DFT results

With r2SCAN+U, we obtain for tetragonal nickel tetrafluoride in I4/mmm, #139 a net magnetic moment μ of 0.25 μ_B/atom. Calculations on Na3FeO4 in P2/c with r2SCAN+U yield a net magnetic moment μ of 0.00 μ_B/atom. Calculations on orthorhombic PrLuTe3 in Cmcm, #63 with PBE yield a ΔE_f of -1.38 eV per atom. Calculations on orthorhombic Ti3N3IBr2 in Pmmn, #59 with r2SCAN+rVV10 yield a ΔE_f of -1.56 eV per atom. Calculations on monoclinic RbAcGeSe4 in P21, #4 with r2SCAN+rVV10 yield a mean atomic volume of 31.6 Å3/atom. Calculations on rhombohedral W2Re5B4 in R-3m, #166 with PBE yield a net magnetic moment μ of 0.00 μ_B/atom. With HSE06, we obtain for layered perovskite cesium antimony bromide a theoretical E_g^dir of 2.50 eV. Experiment gives it a band gap of 2.36 eV (trigonal). With PBEsol, we obtain for tetragonal KNi4Be2As2 in P4/mmm, #123 an ω_ln of 15.7 meV and a λ_ep⟨(ħω)²⟩ of 129 meV². Calculations on monoclinic Ti2Nb3 in C2/m, #12 with PBE yield a shear modulus of 30 GPa and a tensile modulus of 85 GPa. Calculations on trigonal Ce2Cd2Ga6Sb9 in P-3m1, #164 with PBE yield a density ρ of 5.71 g cm⁻³, a decomposition energy ΔE_d (compound minus competing phases) of 29 meV per atom and a cohesion energy of 2.96 eV per atom. Calculations on hexagonal caesium germanium chloride in P63mc, #186 with HSEsol yield a mean atomic volume of 34.6 Å3/atom. Calculations on NbOI3 in C2 with r2SCAN+rVV10 yield a density ρ of 5.19 g cm⁻³, a decomposition energy ΔE_d (compound minus competing phases) of 1 meV per atom and a cohesion energy of 4.00 eV per atom. Calculations on tetragonal Cs2WCl4F2 in I4/mmm, #139 with r2SCAN+rVV10 yield a net magnetic moment μ of 0.00 μ_B/atom. With r2SCAN+rVV10, we obtain for NbReO6 in P-1 a mean atomic volume of 13.4 Å3/atom. With r2SCAN+U, we obtain for MnSO4 in I41/a a ΔE_f of -1.76 eV per atom. Experimentally, MnSO4 (Cmcm) has a formation enthalpy of -254.6 kcal/mol (298 K, evaluated from literature data). Calculations on U3P3S in P21/m with r2SCAN yield a mean atomic volume of 21.9 Å3/atom. Calculations on rhombohedral Ca5Cu2S4 in R-3m, #166 with r2SCAN yield a ΔE_f of -1.77 eV per atom. Calculations on Li2MnCrO4 in C2/c with r2SCAN yield a net magnetic moment μ of 0.00 μ_B/atom. With r2SCAN+rVV10, we obtain for rhombohedral Cr3Te4 in R-3m, #166 a mean atomic volume of 25.1 Å3/atom. With PBEsol+DMFT at 600 K with a fixed double counting, paramagnetic, we obtain for Fe7C3 in P63mc a paramagnetic DMFT band gap of 0.0 eV, a mass enhancement m*/m from DFT+DMFT of 2.3, a linear specific-heat coefficient γ (DMFT, per f.u.) of 94.1 mJ/(mol K²), an instantaneous local moment (DFT+DMFT) of 2.05 μB and a long-time μ_loc (DMFT) of 1.0 μB. With HSE06, we obtain for orthorhombic tungsten oxytrichloride in Immm, #71 a theoretical VBM–CBM gap of 1.16 eV. With HSE06, we obtain for triclinic Li2Pd(CO3)2 in P-1, #2 a theoretical VBM–CBM gap of 3.86 eV. With r2SCAN+D4, we obtain for triclinic LaBi3O4Te2 in P-1, #2 a theoretical E_g^dir of 1.18 eV. Calculations on orthorhombic Cs2AgCuO2 in Amm2, #38 with HSE06 yield a theoretical E_g^dir of 2.30 eV.